Simulation summary

* gaseous Si2H5(NiPr2), name: (diisopropylamino)disilane: ωB97X-D3(BJ) net charge on the SiH<sub>3</sub> group from Hirshfeld population analysis -0.06 e